Computed values

1. Cu1 Ni2 Se6 in #61: DFT (r2SCAN) theoretical band gap 0.00 eV
2. Ca1 Na6 O16 S4 in #5: hybrid DFT (HSE06) theoretical band gap 7.32 eV
3. SbAsTe3 in R3m: hybrid DFT (HSE06) (remark: without spin-orbit coupling) theoretical band gap 0.37 eV
4. Mo3 O12 Tl2 Zn2 in #198: hybrid DFT (HSE06) theoretical band gap 5.14 eV
5. Si6C6H7 in #9: DD-r2SCANH theoretical band gap 4.55 eV
6. O4 Rh2 Tl1 in #62: DFT (r2SCAN) theoretical band gap 0.00 eV
7. As2 S1 Se2 in #12: G0W0 with spin-orbit coupling theoretical band gap 1.11 eV [experiment: As2 S1 Se2 (amorphous): optical gap 1.62 eV (298 K, glass; edge at 15% transmission, 0.178 cm thick (absorption about 8 cm-1), optical transmission)]
8. vacancy-ordered double perovskite Rb2ZrCl6 in #225: r2SCAN+rVV10 theoretical band gap 3.95 eV
9. Bi3 In1 S6 in #11: an optimally tuned hybrid with spin-orbit coupling theoretical band gap 1.32 eV
10. Se1 Si1 Ta1 in #129: r2SCAN+rVV10 theoretical band gap 0.00 eV
11. Ag2 Ba2 Ni1 O2 Se2 in #139: hybrid DFT (HSE06) theoretical band gap 1.51 eV
12. Ac6O5I6 in Pmm2: hybrid DFT (HSE06) theoretical band gap 1.01 eV
13. HgBeS2 in I-42d: DD-RSH-CAM with spin-orbit coupling theoretical band gap 2.84 eV
14. C6 Cs2 Hg1 N6 Ru1 in #225: hybrid DFT (HSE06) theoretical band gap 5.46 eV
15. SrTiSiO5 in P212121: hybrid DFT (HSE06) theoretical band gap 4.74 eV
16. EuInCl3 in Cmcm: hybrid DFT (HSE06) theoretical band gap 2.32 eV
17. Cr3 O5 Rb1 in #11: DFT (r2SCAN) theoretical band gap 1.52 eV
18. Ba4 Bi4 Ti1 in #114: hybrid DFT (HSE06) theoretical band gap 1.39 eV
19. Th2O2S in I4/mmm: DFT (r2SCAN) theoretical band gap 0.00 eV
20. Pb4CuV3O12 in P-3: hybrid DFT (HSE06) theoretical band gap 2.70 eV
21. Sr3Ga2As2S2 in R-3m: hybrid DFT (HSE06) theoretical band gap 0.88 eV
22. Ru1 Zn3 in #194: DFT (r2SCAN) theoretical band gap 0.00 eV
23. Al1 Cs1 P4 Si3 in #11: hybrid DFT (HSE06) theoretical band gap 2.09 eV
24. MgIn4ON4 in Pmn21: hybrid DFT (HSE06) theoretical band gap 0.79 eV
25. ordered Mg0.75Zn0.25O in #31: hybrid DFT (HSE06) theoretical band gap 4.52 eV
26. Cu2BeSiTe4 in I-4: hybrid DFT (HSE06) theoretical band gap 1.35 eV
27. Al2 Ge1 Mg2 Te3 in #4: hybrid DFT (HSE06) theoretical band gap 1.87 eV
28. F9 Mg1 Sn2 in #2: hybrid DFT (HSE06) theoretical band gap 4.44 eV
29. O2 Si1 in #15: hybrid DFT (HSE06) theoretical band gap 7.74 eV [experiment: O2 Si1 (phase not stated): band gap 8.6 eV (bulk)]
30. Cd1 Ge2 Li4 Se4 Te3 in #5: hybrid DFT (HSE06) theoretical band gap 2.42 eV
31. Ba1 O1 in #129: hybrid DFT (HSE06) theoretical band gap 4.82 eV [experiment: Ba1 O1 (rocksalt, Fm-3m): band gap 4.0 eV]
32. MgCr2Pt8Cu in P4/mmm: DFT (r2SCAN) theoretical band gap 0.00 eV